Formula & Space group & Method & Remark & Result \\
\hline
Sr2Mg3Ir2 & C2/m & DFT (r2SCAN) & - & shear modulus G 26.8 GPa; elastic modulus 69.1 GPa; Poisson's ratio 0.29; theoretical density 6.33 g/cc; incompressibility K 53.6 GPa; elastic anisotropy (universal index) 0.95 \\
C13H14N2O2 & P-1 & r2SCAN+SOC & - & valence-band spin splitting 0.00 meV; valence-band linear Rashba/Dresselhaus spin-splitting coefficient 0.00 eV Å; magnitude of the conduction-band spin splitting 0.00 meV; CB spin-splitting coefficient α 0.00 eV Å \\
Pt$_{2}$PdSrO$_{6}$ & No. 65 & hybrid DFT (HSE06) & - & calculated smallest valence-to-conduction band separation at the same k-point 1.62 eV; bandgap calculated with spin–orbit coupling (SOC) 1.67 eV; calculated E$_{g}$^dir (with SOC) 1.67 eV \\
Nb12Au3Al & Pmmm & DFT (r2SCAN) & - & average atomic basin volume of niobium from Bader analysis 16.6 Å3; average atomic basin volume of gold from Bader analysis 22.8 Å3; average atomic basin volume of aluminum from Bader analysis 14.9 Å3 \\
Ni15Al4Sn & P4/mmm & DFT (r2SCAN) & - & bandgap calculated with spin–orbit coupling (SOC) 0.00 eV \\
Dy$_{2}$PrCs$_{3}$S$_{6}$ & No. 12 & r2SCAN+rVV10 & - & average atomic basin volume of cesium from Bader analysis 35.5 Å3; average atomic basin volume of praseodymium from Bader analysis 19.9 Å3; average atomic basin volume of dysprosium from Bader analysis 16.0 Å3; average atomic basin volume of sulfur from Bader analysis 32.5 Å3 \\
FeNaBr$_{4}$ & No. 62 & r2SCAN+U+rVV10 & - & largest magnetic moment from the spin density integrated over an atomic sphere 3.88 Bohr magnetons; ΔE (lowest non-altermagnetic order minus lowest altermagnetic order) -7.2 meV per magnetic atom \\
TiMo & Cmmm & DFT (r2SCAN) & - & E$_{f}$ -0.1 eV per atom \\
Zn2PCl & I-42d & DFT (r2SCAN) & - & E_above_hull 19 meV/atom; cohesive energy E$_{c}$ 2.58 eV per atom; theoretical density 3.74 g/cc \\
MgCa$_{2}$BaSe$_{4}$ & No. 63 & r2SCAN+rVV10 & - & DOS effective mass m$_{d}$* of the conduction band 0.48 m₀; effective density of states in the conduction band at 300 K 8.3e+18 per cm³; energy difference between the first and second conduction bands 0.28 eV; hole effective mass m$_{h}$* 0.80 m₀; effective hole mass for density of states calculations 1.1 m₀; valence band effective density of states N$_{v}$ at 300 K 2.9e+19 per cm³ \\
YbCrF6 & R-3 & hybrid DFT (HSE06) & - & calculated smallest valence-to-conduction band separation at the same k-point 4.69 eV \\
RbFeTeO6 & P312 & hybrid DFT (HSE06) & - & calculated electronic band gap 2.7 eV \\
AlIn$_{2}$PdIr$_{2}$Zr$_{3}$ & No. 38 & DFT (r2SCAN) & - & stiffness matrix element C$_{11}$ 157 GPa; stiffness matrix element C$_{12}$ 117 GPa; stiffness matrix element C$_{13}$ 131 GPa; stiffness matrix element C$_{22}$ 249 GPa; stiffness matrix element C$_{23}$ 105 GPa; stiffness matrix element C$_{33}$ 252 GPa \\
GeSbSe & C2/m & r2SCAN+rVV10 & - & E_above_hull 66 meV/atom; cohesive energy E$_{c}$ 3.28 eV per atom; theoretical density 5.34 g/cc; SOC-corrected formation energy -0.094 eV per atom \\
C14H18ClNO2 & P-1 & r2SCAN+rVV10 & - & DOS effective mass m$_{d}$* of the conduction band 6.0 m₀; effective density of states in the conduction band at 300 K 3.7e+20 per cm³; energy difference between the first and second conduction bands 0.07 eV; hole effective mass m$_{h}$* 6.2 m₀; effective hole mass for density of states calculations 7.2 m₀; valence band effective density of states N$_{v}$ at 300 K 4.8e+20 per cm³ \\
Rh$_{5}$WTi$_{6}$ & No. 65 & DFT (r2SCAN) & - & interband part of Im ε(ω) at a photon energy of 3 eV 17; interband part of Im ε(ω) at a photon energy of 5 eV 12 \\
Sn$_{5}$K$_{3}$Cl$_{3}$F$_{10}$ & No. 63 & r2SCAN+rVV10 & - & calculated smallest valence-to-conduction band separation at the same k-point 3.42 eV; bandgap calculated with spin–orbit coupling (SOC) 3.37 eV \\
Ca$_{5}$Sb$_{2}$As$_{2}$ & No. 64 & r2SCAN+rVV10 & - & average volume per atom 27 Å^3/atom \\
ZnSiP & No. 12 & DFT (r2SCAN) & - & bulk modulus K 70 GPa \\
Mn$_{3}$Sc$_{3}$Ge$_{2}$Si & No. 189 & DFT (r2SCAN) & - & EFG tensor eigenvalue V$_{zz}$ for Si -1.52 ×10²¹ V/m²; η$_{Q}$(Si) 0.14 \\
Y2Rh5ZnGe2 & P4/mbm & DFT (r2SCAN) & - & optical absorption per unit volume of a small spherical particle in water between 400 and 700 nm 18 μm²/μm³; optical absorption per unit volume of a small spherical particle in water between 700 and 1350 nm 4.5 μm²/μm³ \\
Au$_{6}$Pd$_{2}$Zr & No. 12 & DFT (r2SCAN) & - & bulk modulus K 157 GPa \\
BaCuScTe3 & P21/m & r2SCAN+rVV10 & - & ΔE(VB1–VB2) 0.17 eV \\
In$_{4}$AuBa$_{2}$Ge$_{3}$ & No. 115 & DFT (r2SCAN) & - & resistivity × MFP, worst axis 148 ×10⁻¹⁶ Ω m² \\
BiYSiO$_{5}$ & No. 61 & DFT (r2SCAN) & - & calculated smallest valence-to-conduction band separation at the same k-point 4.47 eV; bandgap calculated with spin–orbit coupling (SOC) 4.04 eV \\
Nb$_{4}$C$_{2}$SbP & No. 187 & DFT (r2SCAN) & metallic, and in good metals electrons carry most of the heat & B/G 1.86; longitudinal sound velocity 6.72 km/s; S-wave velocity V$_{S}$ 3.76 km/s; v$_{m}$ 4.19 km/s; θ$_{D}$ 508 K; lower limit of lattice thermal conductivity 1.3 W/m-K \\
AlY$_{3}$Se$_{2}$ & No. 71 & r2SCAN+rVV10 & - & bulk modulus K 71 GPa \\
Tm$_{2}$S$_{3}$ & No. 62 & r2SCAN shifted to the HSE06 gap & - & refractive index along the a axis at 589 nm 2.90; b-axis refractive index at 589 nm 2.87; refractive index for 589 nm light polarised parallel to the c-axis 3.00 \\
Zn$_{2}$Pd$_{3}$Ti & No. 123 & DFT (r2SCAN) & - & spectral position of the reflectivity minimum 470 nm; reflectivity at the dip wavelength 50 % \\
Mn$_{4}$Y$_{3}$CaO$_{12}$ & No. 6 & hybrid DFT (HSE06) & - & calculated electronic band gap 0.0 eV \\
ZnPtCa$_{2}$ & No. 38 & DFT (r2SCAN) & - & resistivity × MFP, worst axis 22.3 ×10⁻¹⁶ Ω m² \\
AgCuSc & No. 129 & DFT (r2SCAN) & - & absolute value of the nuclear quadrupole coupling constant of copper 3.67 MHz; highest-frequency Cu NQR line 1.84 MHz; EFG tensor eigenvalue V$_{zz}$ for Ag -6.19 ×10²¹ V/m²; η$_{Q}$(Ag) 0.00 \\